Simulation summary

Within hybrid DFT (HSE06), Cs2ThCl6 (P-3m1) is found to have a computed largest energy gap near the Fermi level of 6.416 eV and a computed electronic gap between occupied and empty levels of 6.416 eV.
The Zn_Al defect (site 2 of 2) in Al₂In₄P₃As₃ (R3) (site fraction 1/4) was studied in AM05, where its computed largest energy gap near the Fermi level equals 0.661 eV and its computed electronic gap between occupied and empty levels equals 0.000 eV.